formula; space group; system; functional; remark; result
O₁₂Pb₂W₂Y₂Zn; No. 148; under biaxial strain of +0.5% in the (0001) plane; DFT (PBEsol); -; mean electron mass 1.62 electron masses
Br₃In₂Na; No. 12; C2 ordering, 50% unlike pairs; SevenNet-l3i5 (machine-learned potential); -; volume 34.9 Å³ per atom
Ag₂CsSe₂Tl; No. 164; -; r2SCAN meta-GGA; -; "elastic constant C13 20.21 GPa; elastic constant C33 37.98 GPa; elastic constant C44 14.58 GPa; Poisson's ratio (Hill average) 0.304; longitudinal speed of sound in a polycrystal 2.871 km/s; transverse speed of sound in a polycrystal 1.524 km/s"
Ba3Ti2O7; Imm2; -3% biaxial strain in the (010) plane; DFT (PBEsol); doubtful: two programs disagree under PBEsol; hole mass (harmonic mean over directions) 0.741 m_e
HfCoC2; P4/nmm; -; DFT-LDA; -; density of states within about 0.2 eV of the Fermi level 0.452 states/eV per atom
Al₂CoCu; No. 123; -; r2SCAN meta-GGA; without LO-TO splitting; top optical phonon 396 cm⁻¹
C₁₄H₂₄Si₂; No. 12; at 1.5 GPa; rVV10; doubtful; mean electron mass 1.87 electron masses
KAu2P; I-42d; -1.5% biaxial strain in the (001) plane; HSE06 hybrid DFT; doubtful; theoretical band gap 1.27 eV
Al₉Cu₄Ni₂; No. 164; at 5 GPa; MS-PBEl; -; volume 13.8 Å³ per atom
CaO2; I4/mmm; -; r2SCAN meta-GGA; -; volume 12.1 Å³ per atom
Hg2ZnS3; P-3m1; -; HSE06 hybrid DFT; -; density of states within about 0.2 eV of the Fermi level 0.229 states/eV per atom
Se₄TeZr; No. 12; under biaxial strain of +1.5% in the (100) plane; HSE06+D3; -; "longest distance from Te to its first shell of neighbours 2.779 Å; strain normal to the (100) plane -0.944 %"
LuNbSe₄; No. 15; under biaxial strain of -0.5% in the (001) plane; HSE06 hybrid DFT; -; theoretical smallest direct gap 0.619 eV
Au₄Ca₅Pd; No. 123; -; DFT-LDA; -; volume 21.4 Å³ per atom
Bi₂HgSn; No. 123; -; DFT-LDA; doubtful: it includes the strain energy of another functional's geometry; energy relative to the Fm-3m order 29.04 meV/atom
Hg₂MgTe₃; No. 164; -; PBEsol+D3(BJ); -; density of states within about 0.2 eV of the Fermi level 0.515 states/eV per atom